## NaCdPb [No. 129]
isotropic Eliashberg theory in PBEsol results
isotropic Eliashberg T<sub>c</sub>: 0.1 K

## LiRuAs [No. 129]
isotropic Eliashberg theory in PBEsol results
isotropic Eliashberg T<sub>c</sub>: 0.0 K

## LiMgPtSi [No. 216]
isotropic Eliashberg theory in PBEsol results
isotropic Eliashberg T<sub>c</sub>: 1.0 K

## Nb<sub>2</sub>CdC [No. 166]
isotropic Eliashberg theory in PBEsol results
isotropic Eliashberg T<sub>c</sub>: 0.3 K

## La3SnC [Pm-3m]
isotropic Eliashberg theory in PBEsol results
isotropic Eliashberg T<sub>c</sub>: 5.6 K

## YbMgGa4 [P-6m2]
isotropic Eliashberg theory in PBEsol results
isotropic Eliashberg T<sub>c</sub>: 0.0 K

## La<sub>3</sub>TlO [No. 221]
isotropic Eliashberg theory in PBEsol results
isotropic Eliashberg T<sub>c</sub>: 0.0 K

## ThCr2Si2-type BaRh<sub>2</sub>As<sub>2</sub>
isotropic Eliashberg theory in PBEsol results
isotropic Eliashberg T<sub>c</sub>: 0.7 K

## Nb<sub>6</sub>RhIn [No. 200]
isotropic Eliashberg theory in r2SCAN results
isotropic Eliashberg T<sub>c</sub>: 15.3 K

## ZrBeGe [P63/mmc]
isotropic Eliashberg theory in PBEsol results
isotropic Eliashberg T<sub>c</sub>: 0.0 K

## MgHfBi [No. 139]
isotropic Eliashberg theory in PBEsol results
isotropic Eliashberg T<sub>c</sub>: 0.0 K

## B2 ScAl [No. 221]
isotropic Eliashberg theory in PBEsol results
isotropic Eliashberg T<sub>c</sub>: 0.0 K

## ZrRe<sub>2</sub> [No. 194]
isotropic Eliashberg theory in PBEsol results
isotropic Eliashberg T<sub>c</sub>: 7.7 K
lab value: superconducting temperature = 5.9 K (C14)

## Zr<sub>2</sub>ReTc<sub>3</sub> [No. 194]
isotropic Eliashberg theory in r2SCAN results
isotropic Eliashberg T<sub>c</sub>: 11.4 K

## MgNiAs [No. 216]
isotropic Eliashberg theory in PBEsol results
isotropic Eliashberg T<sub>c</sub>: 0.5 K

## LiYCSe [No. 12]
isotropic Eliashberg theory in PBEsol results
isotropic Eliashberg T<sub>c</sub>: 6.5 K

## MgGa2 [Cmcm]
isotropic Eliashberg theory in PBEsol results
isotropic Eliashberg T<sub>c</sub>: 5.2 K

## NaAu [R-3m]
isotropic Eliashberg theory in PBEsol results
isotropic Eliashberg T<sub>c</sub>: 0.0 K

## Li<sub>2</sub>AgSn [No. 216]
isotropic Eliashberg theory in PBEsol results
isotropic Eliashberg T<sub>c</sub>: 0.0 K

## RhBe<sub>6</sub> [No. 187]
isotropic Eliashberg theory in r2SCAN results
isotropic Eliashberg T<sub>c</sub>: 0.2 K

## TiNb<sub>2</sub> [No. 164]
isotropic Eliashberg theory in PBEsol results
isotropic Eliashberg T<sub>c</sub>: 15.0 K
lab value: TiNb2 (Im-3m): superconducting temperature = 9.3 K

## SrAu3Be [P4mm]
isotropic Eliashberg theory in PBEsol results
isotropic Eliashberg T<sub>c</sub>: 0.7 K

## La<sub>2</sub>ThIn [No. 123]
isotropic Eliashberg theory in PBEsol results
isotropic Eliashberg T<sub>c</sub>: 8.4 K

## CaN<sub>2</sub> (calcium diazenide) [No. 139]
isotropic Eliashberg theory in PBEsol results
isotropic Eliashberg T<sub>c</sub>: 0.9 K

## Ti<sub>6</sub>AuIn [No. 200]
isotropic Eliashberg theory in PBEsol results
isotropic Eliashberg T<sub>c</sub>: 1.7 K

## Cu2ZrS4 [P-3m1]
isotropic Eliashberg theory in PBEsol results
isotropic Eliashberg T<sub>c</sub>: 0.3 K

## HfTaNb<sub>4</sub> [No. 10]
isotropic Eliashberg theory in PBEsol results
isotropic Eliashberg T<sub>c</sub>: 11.6 K

## Sr<sub>2</sub>Rh<sub>5</sub>B<sub>4</sub> [No. 69]
isotropic Eliashberg theory in r2SCAN results
isotropic Eliashberg T<sub>c</sub>: 6.6 K

## RuZn<sub>3</sub> [No. 221]
isotropic Eliashberg theory in PBEsol results
isotropic Eliashberg T<sub>c</sub>: 0.2 K

## CaH [P4/nmm]
isotropic Eliashberg theory in r2SCAN results
isotropic Eliashberg T<sub>c</sub>: 0.0 K

## LiCuAs [No. 129]
isotropic Eliashberg theory in PBEsol results
isotropic Eliashberg T<sub>c</sub>: 0.0 K

## La3AcTe2 [I4mm]
isotropic Eliashberg theory in PBEsol results
isotropic Eliashberg T<sub>c</sub>: 3.2 K